First-principles data

With PET-OMat-S (machine-learned potential), we obtain for the Ta3Ge2Si4 (001) surface (No. 21) (13.2 Å slab) a γ_surf of 2.07 J m-2.